DFT-r2SCAN run on Sc2TiRh5B2 in P4/mbm, P substituting for B, 1 in 8 finished: DOS near EF (about ±0.4 eV) = 0.296 states/eV per atom
optB88-vdW run on cubic Nb3Ir in Pm-3n, #223 finished: DOS near EF (about ±0.4 eV) = 0.779 states/eV per atom